Simulation summary

Cu2RhSe4 (P2/m) / r2SCAN / ⟨q_Bader⟩(Cu): 0.42 e / ⟨q_Bader⟩(Rh): 0.32 e / ⟨q_Bader⟩(Se): -0.29 e
filled skutterudite Co4InSb12 / r2SCAN / calculated Eg: 0.00 eV
Li4Mn3O8Sn (C2/m) / r²SCAN+U / magnetic moment per atom: 0.00 μB per atom
Cu7Zn2Al2 (Imm2) / r2SCAN / ρλ along the worst axis: 15.4 ×10⁻¹⁶ Ω m²
Ni2Pt9Rh (P4/mmm) / r2SCAN / Ni 3d orbital occupancy per atom: 8.7 / centroid of the occupied Ni 3d PDOS (EF = 0): -2.10 eV / Rh 4d orbital occupancy per atom: 8.2 / centroid of the occupied Rh 4d PDOS (EF = 0): -2.72 eV / Pt 5d orbital occupancy per atom: 8.9 / centroid of the occupied Pt 5d PDOS (EF = 0): -3.64 eV
MoRh5Ti6 (Cmmm) / r2SCAN / imaginary part of the dielectric constant due to interband transitions at 0.5 eV: 63 / imaginary part of the dielectric constant due to interband transitions at 0.75 eV: 31 / imaginary part of the dielectric constant due to interband transitions at 1 eV: 26 / imaginary part of the dielectric constant due to interband transitions at 1.25 eV: 25 / imaginary part of the dielectric constant due to interband transitions at 1.5 eV: 26 / imaginary part of the dielectric constant due to interband transitions at 2 eV: 28
ScFe6Ga6 (Immm) / r2SCAN / imaginary part of the dielectric constant due to interband transitions at 3 eV: 14 / imaginary part of the dielectric constant due to interband transitions at 5 eV: 9.2
Rb2PbThSe4 (P2/m) / HSE06 / calculated Eg: 2.23 eV
AmBa2O6Te (R-3) / r2SCAN / magnetization: 0.43 T / spin polarization at the Fermi level: 100 %
Al2Cu5Ga (I4/mmm) / r2SCAN / electric field gradient Vzz at Ga: 0.73 ×10²¹ V/m² / quadrupole asymmetry parameter for gallium: 0.00 / abs(CQ) for Ga: 3.02 MHz / highest-frequency Ga NQR line: 1.51 MHz / electric field gradient Vzz at Al: -0.32 ×10²¹ V/m² / quadrupole asymmetry parameter for aluminum: 0.00
C20H13IO2S (P-1) / r²SCAN+rVV10 / hole effective mass at 18° from [1−11]: 5.2 m0 / mh* (23° from b*): 12 m0 / hole effective mass at 9° from [10−1]: 36 m0
CeK3O8P2 (P21/m) / r²SCAN+U / distance to the convex hull: 0.0 meV per atom / volumetric mass density: 3.66 g/cm3
C11H14BCoF4 (Cc) / r²SCAN+rVV10 / electric field gradient Vzz at Co: 13.4 ×10²¹ V/m² / quadrupole asymmetry parameter for cobalt: 0.55 / abs(CQ) for Co: 136 MHz / highest-frequency Co NQR line: 28.2 MHz / electric field gradient Vzz at B: -0.084 ×10²¹ V/m² / quadrupole asymmetry parameter for boron: 0.86
CsRbSiSe2S (C2/m) / r²SCAN+rVV10 shifted to the HSE06 gap / E_onset (direct absorption, α = 1/μm): 3.90 eV / calculated offset of the absorption onset above the band gap: 0.39 eV / E_onset (direct absorption, α = 10/μm): 4.32 eV / linear absorption coefficient (direct transitions, 589 nm): 0.00 per μm / ideal solar cell efficiency η (thickness L = 0.5 μm, direct absorption): 0.2 %
BiCl6CoRb (C2) / r²SCAN+U+rVV10 / DOS effective mass md* of the conduction band: 18 m0 / electron effective density of states (Nc) at 300 K: 1.9e+21 per cm³ / E(next same-spin CB) − E(lowest CB): 0.53 eV / separation between Ec↑ and Ec↓: 0.99 eV / mh*: 6.8 m0 / mdh*: 4.8 m0
NiPdPtRh (I-4m2) / r2SCAN / ⟨q_Bader⟩(Ni): 0.37 e / ⟨q_Bader⟩(Rh): 0.07 e / ⟨q_Bader⟩(Pd): -0.06 e / ⟨q_Bader⟩(Pt): -0.39 e
Ni2S3Ta (P21/m) / r²SCAN+rVV10 / nearest-neighbour Ni–S distance: 2.21 angstrom / nearest-neighbour Ta–S distance: 2.35 angstrom
Cu12Mo3O36S5 (Pm) / r²SCAN+U / mean atomic volume: 12.0 Å³ per atom
Au3InMg2Y3 (Amm2) / r2SCAN / bulk modulus B: 82 GPa
IrPt3S8 (R-3m) / r²SCAN+rVV10 / plasma frequency: 1.85 eV / square root of the mean-square Fermi velocity: 2.39 ×10⁵ m/s / ρλ: 37.5 ×10⁻¹⁶ Ω m² / plasma frequency along the direction where it is lowest: 1.46 eV / maximum plasma frequency: 2.02 eV / ρλ product along the best axis: 32.5 ×10⁻¹⁶ Ω m²
C10H22O4SeSn2 (P-1) / r²SCAN+rVV10 / average atomic basin volume of tin from Bader analysis: 15.9 Å3 / average atomic basin volume of hydrogen from Bader analysis: 6.8 Å3 / average atomic basin volume of carbon from Bader analysis: 10.8 Å3 / average atomic basin volume of oxygen from Bader analysis: 16.0 Å3 / average atomic basin volume of selenium from Bader analysis: 28.6 Å3
B2CrO6Zn (R-3) / r²SCAN+U / electric field gradient Vzz at O: -6.84 ×10²¹ V/m² / quadrupole asymmetry parameter for oxygen: 0.56 / abs(CQ) for O: 4.24 MHz / highest-frequency O NQR line: 1.20 MHz
NbFe6Ge6 (P6/mmm) / r2SCAN / shear modulus: 91.5 GPa / Young's modulus: 228 GPa / Poisson ratio (ν): 0.24 / volumetric mass density: 8.11 g/cm3 / bulk modulus: 148 GPa / universal elastic anisotropy (AU): 0.16
Au4Ca2Zn5 (Fmmm) / r2SCAN (remark: metallic, and in good metals electrons carry most of the heat) / ratio of bulk modulus to shear modulus: 2.89 / compressional wave velocity: 3.63 km/s / shear wave velocity: 1.76 km/s / Debye sound velocity vD: 1.98 km/s / Debye temp.: 220 K / minimum lattice thermal conductivity: 0.55 W/m·K
Ir5Sc4Ta (P4/mmm) / r2SCAN / mean atomic volume: 16.6 Å³ per atom
AuPdTa (Imm2) / r2SCAN / D(EF): 0.42 per eV per atom
MgNiPt2 (I4/mmm) / r2SCAN / calculated SOC-corrected band gap: 0.00 eV
CuPt3Sc2Si4 (P-4m2) / r2SCAN / D(EF): 0.44 per eV per atom
As2Ca3Ni6Sb4 (Immm) / r2SCAN / imaginary part of the dielectric constant due to interband transitions at 0.5 eV: 47 / imaginary part of the dielectric constant due to interband transitions at 0.75 eV: 30 / imaginary part of the dielectric constant due to interband transitions at 1 eV: 18 / imaginary part of the dielectric constant due to interband transitions at 1.25 eV: 17 / imaginary part of the dielectric constant due to interband transitions at 1.5 eV: 18 / imaginary part of the dielectric constant due to interband transitions at 2 eV: 14
BaAg2SiTe4 (I222) / r²SCAN+rVV10 / ⟨q_Bader⟩(Ag): 0.14 e / ⟨q_Bader⟩(Ba): 1.44 e / ⟨q_Bader⟩(Si): 0.91 e / ⟨q_Bader⟩(Te): -0.66 e
BaNNi (Pnma) / r2SCAN / ρλ along the worst axis: 558 ×10⁻¹⁶ Ω m²
Co3Sc2Zn (R-3m) / r2SCAN / L*: 79 / color coordinate a*: 1 / b*: 1 / colour coordinate C* (CIELAB): 1